With DFT (r2SCAN), we obtain for RbNaGa2As2 (P-6m2, hexagonal) a magnetization M of 0.00 μB/atom.
Calculations on boron oxide (P32, trigonal) with DFT (r2SCAN) yield a mass per unit volume of 3.18 g/cm3, an energy above the convex hull of competing phases of 51 meV per atom and an atomization energy per atom of 6.67 eV/atom. Experiment gives B2O3 (amorphous) a density of 1.84 g/cm³ (glass, relative density). Experiment gives B2O3 (phase not stated) a cohesive energy of 754.43 kcal/mol (single crystal, atomization enthalpy at 298.15 K).
With r2SCAN+rVV10, we obtain for (BrCl)2(BrF3) (Cm, monoclinic) a volume per atom of 23.4 A^3/atom.
With r2SCAN+rVV10, we obtain for K4S3Cl2 (Cmc21, orthorhombic) a mass per unit volume of 2.11 g/cm3 and an energy above the convex hull of competing phases of 23 meV per atom.